Computed values

[r²SCAN+rVV10] α-cristobalite SiO2(101) with 4.9 single silanols per nm², reaction Ga-O-H* + Sn(NMe2)4 → Ga-O-Sn(NMe2)3* + HNMe2 (next cycle's ligand exchange; following O-H* + GaMe3 → O-GaMe2* + CH4 and then O-GaMe2* + H2O → O-GaMe(OH)* + CH4 and then O-GaMe(OH)* + H2O → O-Ga(OH)2* + CH4; the grafted Ga is bonded to one O and one OH of the surface), 1.63 nm² cell (remark: the starting surface has a lower form): zero-point energy correction to the activation barrier from the adsorbed state = -0.12 eV, ΔZPE (separated reactants → transition state) = -0.05 eV, ZPE correction to the reaction energy from separated reactants to separated products = 0.02 eV
[DFT (r2SCAN)] amorphous indium gallium zinc oxide with an atomic ratio of In:Ga:Zn = 1:4:1, Ga atom (bonded to 5 O; to 4 O without the defect; 2.70 Å from the defect) at interstitial H (charge -1; as a hydroxyl; nearest metals Zn at 2.4 Å, Ga at 2.4 Å, Ga at 2.4 Å, Ga at 2.5 Å and Ga at 2.7 Å) (remark: not checked against measurements; a learned potential made the glass; metals trap two of the electrons, and in HSE06 such forms are almost never as stable as charge +1; includes a lasting rearrangement of the glass; without the cell's charged background, about 0.2 eV higher per unit of positive charge; with the core hole its sign may differ): Ga 1s binding energy shift in the initial-state approximation, relative to the Ga mean in the pristine film = -0.17 eV, initial-state chemical shift of the Ga 1s XPS binding energy from the same atom's defect-free value = -0.32 eV
[RPBE at r²SCAN's lattice] zinc-blende AlAs (F-43m), Si on Al's site next to interstitial H, charge 0, C3v symmetry: d(H–Si) at the defect (64-atom host supercell, 1 k-point) = 1.561 Å
[r²SCAN+rVV10] initially clean HfN(100) after adsorption of 14.7 F atoms per nm², 0.81 nm² supercell (remark: a rebuilt layer, which a real surface needn't reach; r2SCAN+rVV10's magnetism here may be an artefact): Bader charge state (average net charge) of newly added F attached to 2 Hf = -0.74 e, average F–Hf bond length of added F bonded to 2 Hf = 2.096 Å
[r²SCAN ΔSCF on r²SCAN+rVV10 geometries] p(2×2)-O/Pt(111) (0.25 ML, fcc hollow), O atom (in C9H9O3Ru; bonded to C; O-C 1.17 Å; one of 2 alike) of the adsorbed product of the step Ru(dmbd)(CO)3 → C9H9O3Ru* + H* (Ru(dmbd)(CO)3 dissociates at a C-H bond of one of the diene's methyls; dmbd = 2,3-dimethylbutadiene), adsorbate coverage of 0.94 per nm² (remark: not checked against measurements; the program warned about the relaxation's electronic state; the product may have lower forms): shift in oxygen 1s binding energy, after addition of the substrate's work function before adsorption, from that of oxygen bonded to carbon in Ru(dmbd)(CO)3 vapour = -2.32 eV, initial-state part of the O 1s shift (relative to O bonded to C in gaseous Ru(dmbd)(CO)3, after adding the adsorbate-free surface's work function) = 0.34 eV, final-state (screening) part of the O 1s shift (relative to O bonded to C in gaseous Ru(dmbd)(CO)3, after adding the adsorbate-free surface's work function) = -2.66 eV
[RPBE on r²SCAN geometries] Ni3Si (Pm-3m), Ag-for-Si substitution (Ag_Si), chemical potentials bounded by the elemental phases or spontaneous vacancy formation, competing compounds not considered (remark: not checked against measurements): dissolution energy of Ag from bulk Ag (Ni-rich) = 1.47 eV, dissolution energy of Ag from bulk Ag (Si-rich) = 3.17 eV
[DFT (r2SCAN)] wurtzite GaN, N interstitial adjacent to a Sc-for-Ga substitution (N_i–Sc_Ga), charge 0, C1 but nearly Cs symmetry, local vibrational mode: the highest of 3, mainly a stretch of N-N: ν_harm(¹⁵N) − ν_harm(¹⁴N) for isotopic substitution of the defect N = -25.4 cm⁻¹, harmonic isotopic shift on substituting ¹⁵N for ¹⁴N at a site 1.34 Å from the defect's N = -17.2 cm⁻¹
[PBE0-D3(BJ) on r²SCAN+rVV10 geometries] amorphous WO3, reaction W-O + H2O → W-OH + H-O of one molecule with one W-O bond, at one 2.06 Å bond picked for a low transition state, with the attacked W bonded to 6 O, and the leaving O to 2 W at an angle of 105° to the bond (remark: a learned potential made the glass; its cells are open ones, with large voids; the molecule falls apart with no barrier): computed supercell band gap at Γ in the product state = 4.72 eV
[r²SCAN molecular dynamics] bare MgO(100), one impact of a neutral 15 eV Ar atom, incident along the normal, aimed at a point 0.1 Å from the highest atom, which is O, on a line that passes 0.09 Å from O at the top and 0.10 Å from Mg 2.1 Å below the top, slab at 0 K, depths below the host's highest atom, negative above it (remark: one trajectory, not a mean): projectile depth after 76.3 fs = -1.71 Å, projectile depth after 94.1 fs = -2.36 Å, projectile depth after 109.1 fs = -2.96 Å, projectile depth after 124.1 fs = -3.59 Å, projectile depth after 139.1 fs = -4.21 Å
[harmonic transition-state theory on r²SCAN+rVV10//rev-vdW-DF2] CH3OH* → CH3* + OH* on CO-precovered Ru(0001) (5.9 CO/nm²), supercell area of 1.02 nm² (remark: the same calculation in rev-vdW-DF2 missed its lab check on clean surfaces' barriers): log₁₀ of the forward rate constant kf (s⁻¹) at 200 °C = -5.9, log₁₀ of the forward rate constant kf (s⁻¹) at 300 °C = -2.4, log₁₀ of the forward rate constant kf (s⁻¹) at 400 °C = 0.0, log10 of the reverse rate constant in s⁻¹ at 300 °C, per site at unit coverages = -11.5, log10 of the reactive sticking coefficient at 300 °C, neglecting site blocking by the layer = -9.2
[rev-vdW-DF2//r²SCAN+rVV10] hexagonal La2O3(0001) surface, bare, etch step *OH + *OH → *O + H2O(g) (H2O forming from OH and a neighbouring OH; once the site has reacted with 2 HF), cell area 1.20 nm² (remark: not checked against measurements; other bonds change too): desorption energy of the gas-phase product = 0.72 eV
[r²SCAN+rVV10] polar o-Hf0.5Zr0.5O2 co-doped on the cation sublattice with Y (12.5%) and Mo (6.25%), σ = 0, Hf13Zr13Y4Mo2O64 SQS (one configuration), homogeneous P reversal through P4_2/nmc (remark: this method missed its lab check; the tetragonal structure is distorted; real films switch at far lower fields): ideal coercive field from the steepest point of the switching energy profile, forward = 9.4 MV/cm, intrinsic Ec from the steepest slope of the path (backward) = 9.1 MV/cm
[r²SCAN with half a core hole] amorphous indium gallium zinc oxide with an atomic ratio of In:Ga:Zn = 3:2:1, O atom (neighbours Ga at 1.87 Å (which has 5 O), Zn at 1.93 Å (5 O), In at 2.09 Å (5 O)), pristine, quenched model 6, 1 eV broadening, energies calibrated against the measured ZnO peak (remark: not checked against measurements; a learned potential made the glass): absolute height of the 1st of 3 peaks in the oxygen K-edge absorption spectrum = 0.94 Mb, O K-edge XAS peak cross-section (peak 2 of 3) = 1.05 Mb, O K-edge XAS peak height (absolute cross section, 3rd of 3 peaks) = 0.53 Mb
[ωB97M-V//ωB97X-D3(BJ)] an intermediate of the gas-phase ligand exchange MoOF4 + BCl3 → MoOClF3 + BCl2F, singlet, with both the old and the new bonds (remark: not checked against measurements): enthalpy relative to the separated reactants at 298 K = -1.0 kJ mol⁻¹
[BEEF-vdW on rev-vdW-DF2 geometries] clean Co(0001), ordered monolayer of the alcohol C12H26O (R-OH → RO* + ½ H2, R = dodecyl), packing density 3.81 molecules/nm², 1 per supercell (remark: not checked against measurements; uncertain by about 0.2 μB): change in the ferromagnetic slab's spin magnetic moment on monolayer formation = 0.0 μB per molecule
[r²SCAN+rVV10] hydroxylated monoclinic ZrO2(-111), with 2.3 terminal OH, 2.3 bridging OH and 2.3 H2O per nm², reaction O-H* + Ta(NMe2)5 → O-Ta(NMe2)4* + HNMe2 (first ligand exchange), 1.33 nm² cell: product-state bond length of the newly formed Ta–O bond = 2.17 Å
[r²SCAN+rVV10] single Ag adatom on single-layer MoS2 with its in-plane lattice constant expanded by 3% in both directions: minimum adatom–S distance at the TS of the lowest-barrier hop = 2.57 Å, zTS − z_top(clean) for the lowest-barrier hop = 1.98 Å, atoms-in-molecules (AIM) charge at the saddle point of the minimum-barrier hop = 0.35 e, magnitude of the adatom's Hirshfeld magnetic moment (spin only) at the easiest hop's transition state = 0.32 μ_B
[r²SCAN+rVV10] antipolar orthorhombic (Pbca) HfO2 with Al on 6.25% of the cation sites, Gd on 6.25% of the cation sites and compensating vacancies on 3.12% of the O sites, stress-free, one quasi-random Hf28Al2Gd2O62 cell: cell volume normalized per cation site = 32.99 Å3
[hybrid DFT (HSE06)] an O vacancy near the interface of amorphous HfO2 on amorphous In2O3, 5.4 Å into the amorphous HfO2 from interface 1, at a site bonded to 2 Hf (remark: one site in one model; one charge is only metastable; a nearby site is lower; a lower state of another sort isn't counted; not converged with the cell's size; a lower structure may be missing; this method missed its lab check; includes rebonding): total mass-weighted displacement, +2/0 = 24.6 amu^½ Å
[PBE0-D3(BJ)//ωB97X-D3(BJ)] gas-phase dissociative ionization e⁻ + CoCp(CO)(CNMe) → Co(CO)(CNMe) + Cp⁺ + 2 e⁻, CNMe: methyl isocyanide (remark: not checked against measurements): minimum energy thermochemically required for the reaction at 0 K = 11.41 eV
[DFT (r2SCAN)] In2O3 in the amorphous phase, In atom (bonded to 6 O; 2.81 Å from the defect) at interstitial H (charge -1; as a hydroxyl; nearest metals In at 2.5 Å, In at 2.6 Å, In at 2.7 Å, In at 2.8 Å and In at 2.9 Å) (remark: not checked against measurements; a learned potential made the glass; it may ionize in a larger cell; metals trap two of the electrons, and in HSE06 such forms are almost never as stable as charge +1; includes a lasting rearrangement of the glass; without the cell's charged background, about 0.2 eV higher per unit of positive charge; with the core hole its sign may differ): In 1s binding energy shift in the initial-state approximation, relative to the In mean in the pristine film = -0.26 eV, initial-state chemical shift of the In 1s XPS binding energy from the same atom's defect-free value = -0.07 eV
[HSE06 on r²SCAN geometries] amorphous In-Ga-Zn oxide (In:Ga:Zn = 4:1:1), O atom (bonded to 4 In; 3.91 Å from the defect) at interstitial H (charge -1; as a hydroxyl; nearest metals In at 2.5 Å, In at 2.5 Å, Zn at 2.5 Å, In at 2.8 Å and In at 3.0 Å) (remark: such values missed their lab check; a learned potential made the glass; metals trap two of the electrons, and in HSE06 such forms are almost never as stable as charge +1; includes a lasting rearrangement of the glass): ¹⁷O quadrupolar coupling constant C_Q = 2.15 MHz
[DD-PBE0] interstitial oxygen in amorphous InGaZnO4, site where it relaxes to a peroxide ion in the 0 charge state, with one O coordinated to Ga at 1.95 and 2.16 Å and the other to Zn at 1.99 Å and Ga at 2.03 Å (remark: a learned potential made the glass; not checked against measurements, and a related check on crystals missed; a single hole may be bound too weakly; one site in one model; includes a lasting rearrangement of the glass): defect correlation energy U_eff = -1.66 eV
[rev-vdW-DF2] hydroxylated bixbyite Y2O3(111), with 3.1 bridging OH per nm², band of the O-H stretch of OH bonded to three Y (one mode per cell) at the reacting site before the step O-H* + SiMe3(NMe2) → O-SiMe3* + HNMe2, 1.9 nm² cell: average length of the bonds undergoing the stretching vibration = 0.971 Å
[ωB97X-D3(BJ)] protonolysis reaction Al(CH3)ClF(g) + HF(g) → AlClF2(g) + CH4(g): r(Al–F) for the bond formed in the first product = 1.64 Å, Mayer's bond order for the new aluminum-fluorine bond in the first-listed product = 1.15, Al Hirshfeld charge (first product) = 0.75 e, H-C bond length in the second product (bond formed by the reaction) = 1.10 Å, Mayer bond order (MBO) of the newly formed H–C bond in the second product = 1.00
[PBEsol on HSE06 geometries] zinc-blende SiGe, Co-for-Si substitution (Co_Si), an ordered alloy, charge -2, spin 3/2, about Td symmetry, nucleus: Si with 4 Ge at 2.39 to 2.41 Å, 3.92 Å from the atom with the most spin, mean of 12 alike: net unpaired spin inside the atomic Voronoi polyhedron = 0.026 electrons
[r²SCAN ΔSCF on r²SCAN+rVV10 geometries] p(2×2) asymmetric-dimer reconstruction of clean Si(100), C atom (bonded to 2 H, N and C; C-N 1.50 Å, C-C 1.52 Å; one of 2 alike) of intact adsorbed Hf(NEtMe)4, adsorbate coverage of 0.42 per nm² (remark: its lab check passed, but had no case like this): C 1s BE (vs. E_vac of the adsorbate-free surface, one-point calibration to experiment) = 290.91 eV
[r²SCAN on r²SCAN+rVV10 geometries] Pca2_1 ZrO2 (100) slab in vacuum (6 cation layers), Ps ∥ c, 1×2 supercell, clean faces, 1 Hf-for-Zr substitution(s) per 51 Å², located in the surface cation layer (remark: not checked against measurements; the doped film is only metastable): solution energy (taking up monoclinic HfO2 and giving off monoclinic ZrO2) = 0.097 eV per Hf, Δ(E_vac,near − E_vac,far) on doping (faces near to and far from the dopants) = 0.05 eV
[RPBE//r²SCAN+rVV10] Cl-covered Ge(001)-2×1, reaction PH3(g) + Cl* → PH2* + HCl(g) (exchange with a surface group; the two bonds swap partners) at a surface Ge atom, 2.56 nm² cell (remark: not checked against measurements): adsorption energy before reaction, E(adsorbed) − E(separated) = 0.44 eV, energy of reaction between isolated reactants and isolated products = 0.23 eV, reaction energy from separated reactants to adsorbed products, before desorption = 0.91 eV, E_des of the gaseous product = -0.67 eV
[r²SCAN+rVV10] otherwise clean InP(111)A (2×2), reaction H* + H* → H2(g) (recombinative desorption) at two bonded surface atoms (In-H and P-H), 1.80 nm² supercell: transition-state interatomic distance of the H–H bond made in the reaction = 1.21 Å, TS bond length of the In–H bond that is cleaved = 1.90 Å, TS bond length of the P–H bond that is cleaved = 1.65 Å, lower bound on ν‡ (imaginary mode, absolute value) = 1270 cm⁻¹
[hybrid DFT (HSE06)] O interstitial near the amorphous HfO2/amorphous Al2O3 interface, interface 1, depth 1.8 Å into a-HfO2, CN(Al) = 2 and CN(O) = 1 for charge +2, CN(Al) = 4 for charge -2 (remark: one site in one model; a metastable level; the glass itself may hold the carrier; the defect moves or rebonds away from this site; its depth differs with its charge; this method missed its lab check): ε(+1/0) − E_VBM, a-Al2O3 = 0.68 eV, trap depth below the conduction band of amorphous Al2O3, +1/0 transition = 4.76 eV
[DFT (r2SCAN)] NiAl (Pm-3m), Mn-C pair (Mn on Al's site and C off-centre on a vacant Ni site), CsCl structure, 108-atom host supercell: pair separation r(Mn–C) for the most stable structure identified = 1.90 Å